Q: What does rev-vdW-DF2 give for the CO adsorbate on the Si/Ti-terminated Ti<sub>5</sub>Si<sub>3</sub>(0001) facet (remark: the program warned about an electronic state)?
A: The adsorption-induced change in zero-point energy is 0.06 eV, the net adsorbate charge (Bader partitioning of the electron density) is -1.37 e, the adsorbate-induced work function change, one adsorbate per 1.44 nm² is 0.15 eV and the highest harmonic wavenumber of the adsorbate is 1323 cm-1.

Q: What does rev-vdW-DF2 give for CH<sub>3</sub>N(CH<sub>3</sub>)CH<sub>2</sub>CHCH<sub>2</sub> adsorbed on the Al-terminated Ni<sub>2</sub>Al<sub>3</sub>(10-11) surface?
A: The adsorption-induced change in zero-point energy is 0.05 eV, the net adsorbate charge (Bader partitioning of the electron density) is -1.51 e, the adsorbate-induced work function change, one adsorbate per 1.21 nm² is -0.57 eV and the highest harmonic wavenumber of the adsorbate is 3035 cm-1.

Task: estimate the rev-vdW-DF2 result for H<sub>2</sub>O<sub>2</sub> on Pt(111) (remark: some starts fell apart, so it may be short-lived).
Answer: adsorption-induced change in zero-point energy 0.02 eV, net adsorbate charge (Bader partitioning of the electron density) 0.04 e, adsorbate-induced work function change, one adsorbate per 1.29 nm² -0.03 eV and highest harmonic wavenumber of the adsorbate 3490 cm-1

Task: estimate the rev-vdW-DF2 result for CH<sub>2</sub>CHCHCCH<sub>2</sub> adsorbed on the Al/Cu-terminated (001) surface of η2-CuAl, indexed with b < c < a.
Answer: adsorption-induced change in zero-point energy 0.03 eV, net adsorbate charge (Bader partitioning of the electron density) -1.84 e, adsorbate-induced work function change, one adsorbate per 1.23 nm² -0.16 eV and highest harmonic wavenumber of the adsorbate 3036 cm-1

Task: estimate the rev-vdW-DF2 result for Al(CH3CH(CH2)CH3)2(N(CH3)2) adsorbed on Al-terminated D023-ZrAl3(110) (remark: some starts fell apart, so it may be short-lived).
Answer: adsorption-induced change in zero-point energy 0.01 eV, net adsorbate charge (Bader partitioning of the electron density) -0.62 e, adsorbate-induced work function change, one adsorbate per 2.45 nm² -0.24 eV and highest harmonic wavenumber of the adsorbate 3006 cm-1

Q: What does rev-vdW-DF2 give for AlH<sub>2</sub>(N(CH<sub>3</sub>)<sub>2</sub>)/RuAl(110) (Al/Ru termination)?
A: The adsorption-induced change in zero-point energy is 0.01 eV, the net adsorbate charge (Bader partitioning of the electron density) is 0.58 e, the adsorbate-induced work function change, one adsorbate per 1.01 nm² is -0.36 eV and the highest harmonic wavenumber of the adsorbate is 2994 cm-1.

Task: estimate the rev-vdW-DF2 result for HBr on Si-terminated HfSi(210) (b < c < a setting).
Answer: adsorption-induced change in zero-point energy 0.04 eV, net adsorbate charge (Bader partitioning of the electron density) -0.03 e, adsorbate-induced work function change, one adsorbate per 1.07 nm² -0.43 eV and highest harmonic wavenumber of the adsorbate 2291 cm-1

Q: What does rev-vdW-DF2 give for AlH(CH<sub>3</sub>)<sub>2</sub> adsorbed on the Al-terminated NiAl(100) surface (remark: some starts fell apart, so it may be short-lived)?
A: The adsorption-induced change in zero-point energy is 0.04 eV, the net adsorbate charge (Bader partitioning of the electron density) is -0.95 e, the adsorbate-induced work function change, one adsorbate per 1.0 nm² is -0.09 eV and the highest harmonic wavenumber of the adsorbate is 3012 cm-1.

Task: estimate the rev-vdW-DF2 result for Mo(PF<sub>3</sub>)<sub>6</sub>* on tetragonal MoSi<sub>2</sub>(110) (Mo/Si termination).
Answer: adsorption-induced change in zero-point energy 0.01 eV, net adsorbate charge (Bader partitioning of the electron density) -0.14 e, adsorbate-induced work function change, one adsorbate per 1.61 nm² -0.25 eV and highest harmonic wavenumber of the adsorbate 908 cm-1

Task: estimate the rev-vdW-DF2 result for SiH3CH3 adsorbed on Co/Si-terminated CoSi2(110) (remark: some starts fell apart, so it may be short-lived).
Answer: adsorption-induced change in zero-point energy 0.01 eV, net adsorbate charge (Bader partitioning of the electron density) -0.03 e, adsorbate-induced work function change, one adsorbate per 1.21 nm² -0.17 eV and highest harmonic wavenumber of the adsorbate 3024 cm-1